[LDA] cesium potassium sodium hydride CsK2Na2H5 [C2/m, No. 12]: mean electron mass = 0.58 electron masses
[r2SCAN] titanium tantalum carbide Ti2TaC2 [C2/c, No. 15]: energy of formation = -0.86 eV per atom